- bare Si(100), with buckled dimers (p(2×2)) versus amorphous Si3N4 with 4.3 NH2 and 4.3 NH per nm², initial uptake of GeH4 with no inhibitor, partial pressure of the precursor: 10 Pa: transition-state theory on r2SCAN+rVV10 (no better than guessing on published processes) (remark: this method missed its lab check on sticking probabilities; first steps on ideal surfaces, not a film's selectivity; one patch of a glass that a learned potential made; the limits are for a further step that takes 1 s or no time; the slab has a lower form; this approach missed its lab check on selectivity; uptake on bare Si may be too low) lower bound of the common logarithm of the bare Si to Si₃N₄ uptake-rate ratio at T = 400 °C 6.8, lower bound of the common logarithm of the bare Si to Si₃N₄ uptake-rate ratio at T = 500 °C 5.9, lower bound of the common logarithm of the bare Si to Si₃N₄ uptake-rate ratio at T = 600 °C 4.9, upper limit on the base-10 logarithm of the ratio of precursor uptake rates on bare silicon versus Si₃N₄ at 400 °C 13.7, upper limit on the base-10 logarithm of the ratio of precursor uptake rates on bare silicon versus Si₃N₄ at 500 °C 12.0, upper limit on the base-10 logarithm of the ratio of precursor uptake rates on bare silicon versus Si₃N₄ at 600 °C 10.5